Calculated properties

crystal & system & method & remark & minimum segregation energy over all sites, relative to a substitutional site in bulk Al (negative if bound) [eV] \\
\hline
Si at the Σ3 (112)[1-10] symmetric tilt grain boundary in fcc Al & one solute atom per 0.78 nm² & DFT-r2SCAN & this method missed its lab check & -0.22 \\